tetragonal Ag₅PdF₈ (I4̄, No. 82) | r²SCAN | energy of formation -1.24 eV/atom